Computed values

Crystal	Case	Theory	Remark	Result
Nb segregant at the N-terminated Mo(110)/WC-type TaN(0001) coincidence interface	area per solute 1.05 nm², supercell with 15:14 surface cells, rotation angle 0.4°, in-plane strains in TaN of 1.4% and -0.7%	r2SCAN meta-GGA	not checked against measurements; an idealized interface, with no sites tried inside the TaN; the fracture surfaces are metastable	surface segregation energy E_seg^surf relative to substitution in bulk Mo, solute on the Mo fracture surface (negative if bound) -0.22 eV
Sb at the Σ3 (111)[1-10] symmetric tilt grain boundary in bcc Mo	one solute atom per 0.69 nm²	r2SCAN meta-GGA	not checked against measurements	FS segregation energy with the solute staying at the site exposed by cleavage, substitutional site in bulk Mo as zero (negative = bound) -3.05 eV